Calculated properties

Task: estimate the r2SCAN+U result for CrSbF8 (space group #15).
Answer: calculated density 3.30 g/cm³ and decomposition energy (negative if stable) 24 meV atom⁻¹

Task: estimate the r2SCAN+rVV10 result for WEu2O2N2 (space group #139).
Answer: calculated density 9.52 g/cm³, cohesive energy 6.18 eV per atom and DOS at EF 0.64 per eV per atom

Q: What does r2SCAN+rVV10 give for AuAgRb2I6 (space group #4)?
A: The calculated density is 5.29 g/cm³, the decomposition energy (negative if stable) is 23 meV atom⁻¹ and the cohesive energy is 2.50 eV per atom.

Q: What does DFT-r2SCAN give for BiCaBa (space group #194)?
A: The calculated density is 5.92 g/cm³, the decomposition energy (negative if stable) is 218 meV atom⁻¹, the cohesive energy is 2.96 eV per atom and the DOS at EF is 0.69 per eV per atom.